r2SCAN meta-GGA predicts that monoclinic Ba2Ir2Al7In (P2/m) (remark: doubtful) has a density of states N(E) averaged over approximately EF ± 0.4 eV of 0.301 states/eV per atom.
HSE06 hybrid DFT gives rhombohedral Ga3AlN2P2 (R3m) a density of states N(E) averaged over approximately EF ± 0.4 eV of 0.040 states/eV per atom.
HSE06 hybrid DFT predicts that the Au_Rh defect in triclinic Rh2Pd13 (P-1) (1 in 4) has a density of states N(E) averaged over approximately EF ± 0.4 eV of 0.637 states/eV per atom and a spin polarisation of the electronic states near the Fermi level of -70.23 %.
r2SCAN meta-GGA predicts that the F_O defect in cubic Sr3MgO (Pm-3m) (1 in 8) has a density of states N(E) averaged over approximately EF ± 0.4 eV of 0.667 states/eV per atom.
DFT-LDA predicts that cubic Cu3NiSe4 (P-43m) has a density of states N(E) averaged over approximately EF ± 0.4 eV of 0.833 states/eV per atom.
GAM gives a neutral Bi vacancy in Hf3Zr3GaBi2 (P-62m) (27-atom cell) a density of states N(E) averaged over approximately EF ± 0.4 eV of 0.654 states/eV per atom.
vdW-DF2 predicts that the Li_Pt defect in alpha-diplatinum silicide (1 in 32) has a density of states N(E) averaged over approximately EF ± 0.4 eV of 0.312 states/eV per atom.
HSE06 hybrid DFT gives monoclinic PdAgS4 (P2/c) a density of states N(E) averaged over approximately EF ± 0.4 eV of 0.459 states/eV per atom.
HSE06 hybrid DFT predicts that orthorhombic NbRh (Pmma) has a density of states N(E) averaged over approximately EF ± 0.4 eV of 0.711 states/eV per atom.
r2SCAN meta-GGA gives the neutral V_C defect (next to 3 Ta and 3 Ti) in triclinic Ta3WTi2C6 (P-1) (24-atom cell) a density of states N(E) averaged over approximately EF ± 0.4 eV of 0.324 states/eV per atom.
vdW-DF3-opt1 predicts that Ni6Ga2N (Fm-3m) has a density of states N(E) averaged over approximately EF ± 0.4 eV of 0.642 states/eV per atom.
vdW-DF2 predicts that Y4C2Te (P21/m) has a density of states N(E) averaged over approximately EF ± 0.4 eV of 0.508 states/eV per atom.
r2SCAN meta-GGA gives a neutral H interstitial in W2MnB2 (P4/mbm) (30-atom cell) (remark: not the ground state) a density of states N(E) averaged over approximately EF ± 0.4 eV of 0.339 states/eV per atom, a spin polarisation of the electronic states near the Fermi level of -9.77 %, a net spin magnetic moment per cell of 14.59 Bohr magnetons and a highest spin magnetic moment among all atomic sites of 2.498 Bohr magnetons.
AM05 gives the neutral Rh_Sc defect in tetragonal LaScRhSi2 (I-4m2) (25-atom cell) a density of states N(E) averaged over approximately EF ± 0.4 eV of 0.446 states/eV per atom.
optPBE-vdW predicts that the Co_Pd defect (site 1 of 4) in tetragonal YNb2Pd9 (I4/mmm) (1 in 18) has a density of states N(E) averaged over approximately EF ± 0.4 eV of 0.580 states/eV per atom, a spin polarisation of the electronic states near the Fermi level of -19.56 %, a net spin magnetic moment per cell of 1.329 Bohr magnetons and a highest spin magnetic moment among all atomic sites of 1.383 Bohr magnetons.
r2SCAN meta-GGA gives the W_Nb defect in tetragonal Nb2Ni9Cu (P4/mmm) (1 in 8) a density of states N(E) averaged over approximately EF ± 0.4 eV of 0.618 states/eV per atom.